- Cu₂CdTe₃O₈Cl₂ in P2/c: r2SCAN+rVV10 hole density-of-states effective mass 4.7 m_e, effective DOS Nv (T = 300 K) 2.6e+20 cm^-3, ΔE to next VB (same spin) 0.10 eV
- Ge₄SiS₆ in Cc: r2SCAN+rVV10 hole density-of-states effective mass 2.3 m_e, effective DOS Nv (T = 300 K) 8.8e+19 cm^-3, valence-band separation Ev1 − Ev2 0.13 eV
- CuCd₃Cl₈ in C2/m: r2SCAN+rVV10 hole density-of-states effective mass 3.9 m_e, effective DOS Nv (T = 300 K) 1.9e+20 cm^-3, ΔE to next VB (same spin) 0.38 eV
- Y2Br5 in P21/m: r2SCAN+rVV10 hole density-of-states effective mass 8.9 m_e, effective DOS Nv (T = 300 K) 6.6e+20 cm^-3, ΔE to next VB (same spin) 0.00 eV
- LiGa(NH2)4 in P21/c: r2SCAN+rVV10 hole density-of-states effective mass 12 m_e, effective DOS Nv (T = 300 K) 1e+21 cm^-3, valence-band separation Ev1 − Ev2 0.00 eV
- CaSbS₂I in C2/m: r2SCAN+rVV10 hole density-of-states effective mass 1.9 m_e, effective DOS Nv (T = 300 K) 6.7e+19 cm^-3, valence-band separation Ev1 − Ev2 0.01 eV
- CaAtCl in C2/m: r2SCAN+rVV10 hole density-of-states effective mass 3.1 m_e, effective DOS Nv (T = 300 K) 1.4e+20 cm^-3, valence-band separation Ev1 − Ev2 0.17 eV
- C5H3AgN6 in P21/c: r2SCAN+rVV10 hole density-of-states effective mass 2.6 m_e, effective DOS Nv (T = 300 K) 1.1e+20 cm^-3, valence-band separation Ev1 − Ev2 0.00 eV
- CrAt₂ in C2/m: r2SCAN+rVV10 hole density-of-states effective mass 5.2 m_e, effective DOS Nv (T = 300 K) 3e+20 cm^-3, ΔE to next VB (same spin) 0.56 eV
- AgMgCl₄ in P2₁/c: r2SCAN+rVV10 hole density-of-states effective mass 5.4 m_e, effective DOS Nv (T = 300 K) 3.2e+20 cm^-3, ΔE to next VB (same spin) 0.00 eV
- NaAg₂ICl₈ in P2/m: r2SCAN+rVV10 hole density-of-states effective mass 7.6 m_e, effective DOS Nv (T = 300 K) 5.3e+20 cm^-3, ΔE to next VB (same spin) 0.04 eV
- ordered ZnI₀.₅Cl₁.₅ in Pmm2: r2SCAN+rVV10 hole density-of-states effective mass 2.3 m_e, effective DOS Nv (T = 300 K) 8.6e+19 cm^-3, valence-band separation Ev1 − Ev2 1.80 eV
- MgNiI₄ in P2/m: r2SCAN+U+rVV10 hole density-of-states effective mass 1.4 m_e, effective DOS Nv (T = 300 K) 4.2e+19 cm^-3, ΔE to next VB (same spin) 0.04 eV
- AsTeS₂ in P1: r2SCAN+rVV10 hole density-of-states effective mass 1.7 m_e, effective DOS Nv (T = 300 K) 5.8e+19 cm^-3, valence-band separation Ev1 − Ev2 0.39 eV
- TlF₅ in Cm: r2SCAN+rVV10 hole density-of-states effective mass 17 m_e, effective DOS Nv (T = 300 K) 1.8e+21 cm^-3, valence-band separation Ev1 − Ev2 0.04 eV
- ZrSe₂Br₂ in C2/m: r2SCAN+rVV10 hole density-of-states effective mass 5.4 m_e, effective DOS Nv (T = 300 K) 3.2e+20 cm^-3, valence-band separation Ev1 − Ev2 0.39 eV